Calculated properties

Formula	Space group	System	Theory	d_min(O-Al) [Å]
aluminium	Fm-3m	pair of substitutional titanium (replacing aluminum) and interstitial oxygen atoms, supercell of 108 sites, pair distance 2.04 Å, 3 shared host neighbours, O with 3 neighbouring Al	r2SCAN	1.83